| Crystal | Space group | Case | Functional | Remark | Result |
|---|---|---|---|---|---|
| gas-phase reaction ZnH2 + HF → ZnHF + H2 | - | - | ωB97M(2)//PBE0-D3(BJ) | not checked against measurements | reaction enthalpy at 298 K -74.1 kJ/mol |
| Cl-terminated Si0.5Ge0.5(100)-(2×1) (one Cl per dimer atom) | - | reaction Cl* + Si2H6 → H* + SiH2(SiH3)Cl, 1.22 nm² cell, gas at 10 Pa | transition-state theory on HSE06-D3(BJ)//r²SCAN+rVV10 | r2SCAN+rVV10 missed its lab check on sticking probabilities; a lower path may exist; a lower, reacted state exists; one random arrangement of the alloy | log10 of the net rate per site in s⁻¹, ignoring competing reactions (150 °C) -13.0; log10 of the net rate per site in s⁻¹, ignoring competing reactions (250 °C) -10.4; log10 of the net rate per site in s⁻¹, ignoring competing reactions (350 °C) -8.6; log10 of the net rate per site in s⁻¹, ignoring competing reactions (450 °C) -7.3 |
| wurtzite Al0.75Sc0.25N with Ca on 2.08% of the cation sites and Si on 2.08% of the cation sites | - | stress-free, one quasi-random Al34Sc12SiCaN48 cell | r²SCAN+rVV10 | this method missed its lab check | electromechanical coupling kt² 14.7 % |
| HfSi2 | Cmcm | slip by [100] on (001), between atomic planes 1.82 Å apart, axes c < a < b | RPBE on r²SCAN geometries | not checked against measurements | unstable stacking fault energy (also relaxed sideways) 1209 mJ/m² |